DFT results

Task: estimate the r²SCAN result for MgSi (space group P2₁/m).
Answer: bulk elastic modulus 65 GPa

Q: What does r²SCAN give for Ni₂Ir₂Pt (space group C2/m)?
A: The bulk elastic modulus is 275 GPa.

Q: What does r²SCAN give for LaNiGa₂ (space group Cmcm)?
A: The bulk elastic modulus is 90 GPa.

Task: estimate the r²SCAN+rVV10 result for NbO2Br (space group Pnma).
Answer: bulk elastic modulus 47 GPa